DFT results

Crystal  Space group  Case  Method  Remark  Result
Mn3IrRhSe8  Cm  at 1 GPa  vdW-DF  not the ground state  DOS within ~0.4 eV of EF 0.397 states/eV per atom; spin polarisation in the vicinity of the Fermi level 12.83 %; maximum spin magnetic moment on a single atom 4.105 Bohr magnetons
niobium tungsten sulfide (NbW₂S₈)  P-3m1, #164  -  r²SCAN+D3(BJ)  -  DOS within ~0.4 eV of EF 0.335 states/eV per atom
aluminum titanium nitride (Al₂TiN₃)  Cmmm, #65  -  PBEsol  -  DOS within ~0.4 eV of EF 0.197 states/eV per atom; shear modulus (VRH average) 203.4 GPa; modulus of elasticity (Hill average) 487.6 GPa; Poisson's ratio (Voigt–Reuss–Hill average) 0.199; longitudinal sound velocity vl (polycrystalline) 10.89 km s⁻¹; shear sound speed (polycrystalline) 6.678 km s⁻¹
neptunium disilicide (NpSi₂)  C2/c, #15  -  r2SCAN  doubtful: the cell isn't fully relaxed  DOS within ~0.4 eV of EF 0.694 states/eV per atom; maximum spin magnetic moment on a single atom 3.731 Bohr magnetons
Au7AgCuSn3  Imm2  +2.4% uniaxial strain along [010], other dimensions held  HISS  -  DOS within ~0.4 eV of EF 0.261 states/eV per atom
tungsten aluminum oxide (WAlO₄)  I4₁/a, #88  -  r2SCAN  -  DOS within ~0.4 eV of EF 0.449 states/eV per atom; energy relative to the C2/m ordering 142.7 meV per atom
Sc₅SiSe₄S  C2/m, #12  -  PBEsol  -  DOS within ~0.4 eV of EF 0.234 states/eV per atom
tantalum tin platinum sulfide (TaSn₂PtS₈)  P2/m, #10  -  SCAN+rVV10  -  DOS within ~0.4 eV of EF 0.235 states/eV per atom
Pt5SSe8Te  P3m1  -  vdW-DF2  -  DOS within ~0.4 eV of EF 0.266 states/eV per atom
WMo₃P₆Sb₂  Cm, #8  -  WC  -  DOS within ~0.4 eV of EF 0.224 states/eV per atom
In4Al3NSb6  R3m  -  r2SCAN  -  DOS within ~0.4 eV of EF 0.102 states/eV per atom
In₃AlGa₂N₃Sb₃  P31m, #157  -  PBEsol  -  DOS within ~0.4 eV of EF 0.224 states/eV per atom
In3Al2B2N7  I4mm  at 3 GPa  PBEsol  -  DOS within ~0.4 eV of EF 0.115 states/eV per atom
Ti₄RuFe₃ intermetallic  I4/mmm, #139  8 GPa  v2-sregTM  doubtful: the average over energy may be far from the value at the Fermi level itself, and can even change the other way  DOS within ~0.4 eV of EF 0.335 states/eV per atom
Ni₃Ag₆Sn₂Bi intermetallic  P3m1, #156  -  SG4  -  DOS within ~0.4 eV of EF 0.445 states/eV per atom
Ta₂Sn₃S₂Se₈  P3m1, #156  -  rev-vdW-DF2  -  DOS within ~0.4 eV of EF 0.308 states/eV per atom
molybdenum palladium selenide (MoPdSe₄)  P2₁/c, #14  -  mBEEF  -  DOS within ~0.4 eV of EF 0.565 states/eV per atom
Ti5NbCu6  Immm  -  PBEsol  -  DOS within ~0.4 eV of EF 1.004 states/eV per atom
manganese gallium bismuth oxide (MnGa₂BiO₈)  Cmmm, #65  -  TM  -  DOS within ~0.4 eV of EF 0.234 states/eV per atom; spin polarisation in the vicinity of the Fermi level 78.50 %; maximum spin magnetic moment on a single atom 2.384 Bohr magnetons
Hf₄ZrS₉Te  P3m1, #156  -  optB88-vdW  -  DOS within ~0.4 eV of EF 0.166 states/eV per atom
RhIn₃ intermetallic  P4₂/mnm, #136  8 GPa  LDA  -  DOS within ~0.4 eV of EF 0.275 states/eV per atom
Sb₄S₃  R-3m, #166  -  rev-vdW-DF2  -  DOS within ~0.4 eV of EF 0.132 states/eV per atom
barium tin copper selenide (BaSnCuSe₃)  P2₁/m, #11  biaxial ε∥ = -1%, (010) plane  PBEsol  -  DOS within ~0.4 eV of EF 0.421 states/eV per atom; E_strain 0.775 meV per atom; mean in-plane normal stress in the tension-positive convention -0.627 GPa
Si2CGe  Cm  +1.5% biaxial strain in the (001) plane, other dimensions held  r2SCAN  -  DOS within ~0.4 eV of EF 0.073 states/eV per atom; mean in-plane normal stress in the tension-positive convention 4.149 GPa
Sb3Al5N7P  P3m1  -  BEEF-vdW  -  DOS within ~0.4 eV of EF 0.291 states/eV per atom
SrCa2Cu9  R-3m  -2% biaxial strain in the (0001) plane  WC  -  DOS within ~0.4 eV of EF 0.442 states/eV per atom
Ti7W6O30  P3  -  LDA  -  DOS within ~0.4 eV of EF 0.283 states/eV per atom
Ba3FeSn2O9  P-3m1  at 10 GPa  LDA+U  -  DOS within ~0.4 eV of EF 0.190 states/eV per atom; spin polarisation in the vicinity of the Fermi level 48.85 %; maximum spin magnetic moment on a single atom 3.733 Bohr magnetons
Ti₁₂CO₃N₂  Cmm2, #35  -  PBEsol  -  DOS within ~0.4 eV of EF 0.544 states/eV per atom
HfCuPb intermetallic  Pnma, #62  biaxial ε∥ = -2%, (100) plane  r2SCAN  -  DOS within ~0.4 eV of EF 0.493 states/eV per atom; E_strain 7.653 meV per atom; mean in-plane normal stress in the tension-positive convention -3.238 GPa
As10Te3  R-3m  -  TM  -  DOS within ~0.4 eV of EF 0.176 states/eV per atom
Au₂AgPd₇Sn₂ intermetallic  Cm, #8  -  HSE06  -  DOS within ~0.4 eV of EF 0.297 states/eV per atom